- ordered Sn0.5Ge0.5O in Cmc21, at 1.5 gigapascals: optB88-vdW hole conductivity effective mass (directional harmonic mean) 1.319 m0
- ordered LiTa0.5Nb0.5O3 in R-3: LDA (remark: doubtful: it includes the strain energy of another functional's geometry) E_form -2.99 eV/atom